First-principles data

According to DFT (r2SCAN), Ca2AuZn (#38) has an unscreened intraband plasma energy of 4.57 eV, an unscreened plasma energy (minimum over polarisation directions) of 3.62 eV, a lowest plasmon excitation energy of 4.11 eV, a width Δ(ħω) of the transparency band above the plasmon of 0.00 eV, a Q_LSP (−ε′/ε″) at 633 nm of 1.5 and a solar-weighted absorptance of an optically thick sample of 30 %. According to DFT (r2SCAN), Pt5Zn6 (#71) has an unscreened intraband plasma energy of 5.49 eV, an unscreened plasma energy (minimum over polarisation directions) of 4.19 eV, a lowest plasmon excitation energy of 13.95 eV, a Q_LSP (−ε′/ε″) at 633 nm of 0.64, a solar-weighted absorptance of an optically thick sample of 35 % and a fraction of daylight transmitted by a 10-nm-thick film of 30 %. At the DFT (r2SCAN) level, BaHg2Tl2 (#136) shows an unscreened intraband plasma energy of 2.78 eV, an unscreened plasma energy (minimum over polarisation directions) of 2.44 eV, a lowest plasmon excitation energy of 8.69 eV, a Q_LSP (−ε′/ε″) at 633 nm of 0.32, a solar-weighted absorptance of an optically thick sample of 36 % and a fraction of daylight transmitted by a 10-nm-thick film of 20 %. According to DFT (r2SCAN), Sr2CuRhO6 (#87) has an unscreened intraband plasma energy of 2.00 eV, an unscreened plasma energy (minimum over polarisation directions) of 1.70 eV, a lowest plasmon excitation energy of 4.89 eV, a width Δ(ħω) of the transparency band above the plasmon of 0.00 eV, a Q_LSP (−ε′/ε″) at 633 nm of 0.09 and a solar-weighted absorptance of an optically thick sample of 62 %. At the DFT (r2SCAN) level, TiTaN (Pnma) shows an unscreened intraband plasma energy of 3.29 eV, an unscreened plasma energy (minimum over polarisation directions) of 2.57 eV, a lowest plasmon excitation energy of 19.63 eV, a solar-weighted absorptance of an optically thick sample of 43 %, a fraction of daylight transmitted by a 10-nm-thick film of 23 % and a spectral width of the indefinite-permittivity range of 0.00 eV. According to DFT (r2SCAN), ScPd12In3 (#123) has an unscreened intraband plasma energy of 4.11 eV, an unscreened plasma energy (minimum over polarisation directions) of 3.23 eV, a Q_LSP (−ε′/ε″) at 633 nm of 0.03, a solar-weighted absorptance of an optically thick sample of 38 %, a fraction of daylight transmitted by a 10-nm-thick film of 17 % and a spectral width of the indefinite-permittivity range of 0.00 eV. At the DFT (r2SCAN) level, LaCoPdAs2 (#129) shows an unscreened intraband plasma energy of 3.96 eV, an unscreened plasma energy (minimum over polarisation directions) of 2.83 eV, a lowest plasmon excitation energy of 15.86 eV, a solar-weighted absorptance of an optically thick sample of 50 %, a fraction of daylight transmitted by a 10-nm-thick film of 38 % and a spectral width of the indefinite-permittivity range of 0.00 eV. At the DFT (r2SCAN) level, SrPd3Sn2 (P6/mmm) shows an unscreened intraband plasma energy of 4.86 eV, an unscreened plasma energy (minimum over polarisation directions) of 3.65 eV, a lowest plasmon excitation energy of 12.92 eV, a Q_LSP (−ε′/ε″) at 633 nm of 0.36, a solar-weighted absorptance of an optically thick sample of 42 % and a fraction of daylight transmitted by a 10-nm-thick film of 40 %. At the DFT (r2SCAN) level, HfTi2Ir3 (#123) shows an unscreened intraband plasma energy of 4.08 eV, an unscreened plasma energy (minimum over polarisation directions) of 2.92 eV, a lowest plasmon excitation energy of 13.84 eV, a solar-weighted absorptance of an optically thick sample of 43 %, a fraction of daylight transmitted by a 10-nm-thick film of 15 % and a spectral width of the indefinite-permittivity range of 0.00 eV. According to DFT (r2SCAN), La2NiPd (#38) has an unscreened intraband plasma energy of 4.69 eV, an unscreened plasma energy (minimum over polarisation directions) of 4.00 eV, a lowest plasmon excitation energy of 11.09 eV, a Q_LSP (−ε′/ε″) at 633 nm of 0.20, a solar-weighted absorptance of an optically thick sample of 42 % and a fraction of daylight transmitted by a 10-nm-thick film of 27 %. At the DFT (r2SCAN) level, Sr2PdCuGa4 (#38) shows an unscreened intraband plasma energy of 4.42 eV, an unscreened plasma energy (minimum over polarisation directions) of 3.72 eV, a lowest plasmon excitation energy of 12.27 eV, a Q_LSP (−ε′/ε″) at 633 nm of 0.42, a solar-weighted absorptance of an optically thick sample of 40 % and a fraction of daylight transmitted by a 10-nm-thick film of 38 %. At the r2SCAN+rVV10 level, La5IrS4 (I4/m) shows an unscreened intraband plasma energy of 2.36 eV, an unscreened plasma energy (minimum over polarisation directions) of 2.17 eV, a lowest plasmon excitation energy of 11.57 eV, a solar-weighted absorptance of an optically thick sample of 60 %, a fraction of daylight transmitted by a 10-nm-thick film of 69 % and a spectral width of the indefinite-permittivity range of 0.00 eV. According to r2SCAN+rVV10, CaLa4Y3Se8 (#166) has an unscreened intraband plasma energy of 4.44 eV, an unscreened plasma energy (minimum over polarisation directions) of 4.37 eV, a lowest plasmon excitation energy of 11.50 eV, a Q_LSP (−ε′/ε″) at 633 nm of 0.46, a solar-weighted absorptance of an optically thick sample of 42 % and a fraction of daylight transmitted by a 10-nm-thick film of 72 %. At the DFT (r2SCAN) level, RhAuGa4 (#74) shows an unscreened intraband plasma energy of 6.36 eV, an unscreened plasma energy (minimum over polarisation directions) of 5.98 eV, a lowest plasmon excitation energy of 14.73 eV, a Q_LSP (−ε′/ε″) at 633 nm of 1.1, a solar-weighted absorptance of an optically thick sample of 28 % and a fraction of daylight transmitted by a 10-nm-thick film of 39 %. According to DFT (r2SCAN), CeAu4Si2 (Cmmm) has an unscreened intraband plasma energy of 5.08 eV, an unscreened plasma energy (minimum over polarisation directions) of 4.62 eV, a lowest plasmon excitation energy of 13.33 eV, a Q_LSP (−ε′/ε″) at 633 nm of 0.17, a solar-weighted absorptance of an optically thick sample of 39 % and a fraction of daylight transmitted by a 10-nm-thick film of 29 %. At the DFT (r2SCAN) level, WAl2 (P6422) shows an unscreened intraband plasma energy of 2.75 eV, an unscreened plasma energy (minimum over polarisation directions) of 2.70 eV, a lowest plasmon excitation energy of 19.99 eV, a Q_LSP (−ε′/ε″) at 633 nm of 0.02, a solar-weighted absorptance of an optically thick sample of 49 % and a fraction of daylight transmitted by a 10-nm-thick film of 39 %.